formula; space group; system; theory; remark; result
Ga3 In1 N3 Sb1; Pm; -; r2SCAN meta-GGA; -; energy of formation 0.0 eV/atom
As1 Ni1 Te1; P3m1; -; r²SCAN+SOC; -; density of states within about 0.2 eV of the Fermi level 0.403 states/eV per atom
Cd1 Hg1 Mg1 O4 Zn1; Cm; -; B3LYP; -; calculated band gap 1.5 eV
L10 NiFe; P4/mmm; -; WC; -; calculated band gap 0.0 eV
Cd4 Hg2 S4 Se1 Te1; P1; +4.5% biaxial strain in the (001) plane; r2SCAN meta-GGA; -; "longest distance from Cd to its first shell of neighbours 2.854 Å; strain normal to the (001) plane -3.974 %"
Ge1 Hg2 Te4; I-4; +1.12% shear strain between [001] and [100]; HSE06 hybrid DFT; -; "mean distance to the nearest neighbour 2.676 Å; shortest distance from Te to its first shell of neighbours 2.604 Å; longest distance from Te to its first shell of neighbours 2.865 Å"
Co1 Ni7; Fm-3m; -; PBEsol+DMFT; -; "largest lasting moment of a d shell in the paramagnet 1.343 μB; largest instantaneous moment of a d shell 1.777 μB; mass enhancement of the quasiparticles 2.512"
F1 Mg1 O2 Sb1; P2_1/m; -2% uniaxial strain along [001]; r²SCAN+rVV10; without LO-TO splitting; top optical phonon 696 cm-1
As4 Hg2 Si1 Sn1; I-4; -; PET-MAD-S 1.6 (machine-learned potential); -; "shear modulus (Hill average) 28.04 GPa; Young's modulus (Hill average) 72.82 GPa; elastic constant C11 85.89 GPa; elastic constant C12 48.13 GPa; elastic constant C13 48.48 GPa; elastic constant C33 80.70 GPa"
Br4 Cu2 K1 Li1; I222; -1% uniaxial strain along [010]; DFT (PBEsol); -; lowest optical phonon at the zone centre (negative if imaginary) 29.77 cm⁻¹
As2 S2 Se1; R-3m; -; vdW-DF-cx; -; mean electron mass 0.15 m_e
Cu1 O4 Zn3; Pm-3m; -; vdW-DF3-opt1; -; density of states within about 0.4 eV of the Fermi level 0.184 states/eV per atom
BiSb3Te4Br4; Cm; -; MACE-MPA-0+D3(BJ) (machine-learned potential); -; energy of formation -0.5 eV/atom
C1 O1 Ti2; I4_1/amd; -; SevenNet-0 (machine-learned potential); -; "shear modulus (Hill average) 109.3 GPa; Young's modulus (Hill average) 271.8 GPa; elastic constant C11 451.5 GPa; elastic constant C12 134.6 GPa; elastic constant C13 53.63 GPa; elastic constant C33 272.4 GPa"
Bi1 Cu1 O8 W2; P1; -1% biaxial strain in the (001) plane; DFT (PBEsol); -; "longest distance from Cu to its first shell of neighbours 1.810 Å; strain normal to the (001) plane 1.238 %"
Ge1 Si1; Imm2; -2.4% biaxial strain in the (001) plane; r2SCAN meta-GGA; -; "energy relative to the unstrained cell 13.97 meV/atom; mean in-plane stress, positive in tension -4.128 GPa"